| formula | system | method | remark | result |
|---|---|---|---|---|
| defect complex of an oxygen vacancy and an added hydrogen atom near the a-SiO2/a-InGaZnO4 heterointerface | 1.3 Å into the amorphous InGaZnO4 from interface 1 | DFT (r2SCAN) | one site in one model; the passivant doesn't stay bonded at the defect; includes a wider rearrangement of the stack; not checked against measurements | Eb(H) at constant q = +1 (vs. free H atom, Eb > 0 means bound) 3.67 eV |
| O-site N with added H close to the a-HfO2/a-InGaZn4O7 interface | 6.7 Å into the amorphous InGaZn4O7 from interface 1 | HISS | one site in one model; includes a wider rearrangement of the stack; the passivant doesn't stay bonded at the defect; its depth differs with its charge; not checked against measurements | Eb(H) at constant q = +3 (vs. free H atom, Eb > 0 means bound) 4.22 eV; Eb(H) at constant q = +2 (vs. free H atom, Eb > 0 means bound) 3.88 eV; Eb(H) at EF = EV of a-InGaZn4O7 (vs. free H atom, Eb > 0 means bound) 5.91 eV; binding energy with respect to atomic H (positive = exothermic binding) at EF = EV + Eg/2 of amorphous InGaZn4O7 4.22 eV |